With r²SCAN, we obtain for Ti3Y2B2 [Pmmn] a mean atomic volume of 17.3 Å^3/atom.